Calculated properties

Task: estimate the r²SCAN result for an O atom (neighbours Zn at 2.02 Å (which has 4 O), In at 2.10 Å (5 O), In at 2.14 Å (4 O), In at 2.21 Å (5 O); 2.66 Å from the defect) at an O vacancy (charge +1; the missing O was bonded to 3 In; nearest metals In at 1.9 Å, In at 2.0 Å, In at 2.2 Å, Zn at 3.1 Å and In at 3.2 Å) in amorphous-phase InGaZnO4 (remark: not checked against measurements; a learned potential made the glass; it may ionize in a larger cell; this form is never the stable one in HSE06).
Answer: Fermi contact coupling A_iso of ¹⁷O -82.0 MHz, principal value of A(¹⁷O) with the smallest magnitude -68.0 MHz, principal ¹⁷O HFCC (middle in magnitude) -69.0 MHz and ¹⁷O HFC tensor principal value of greatest magnitude -110 MHz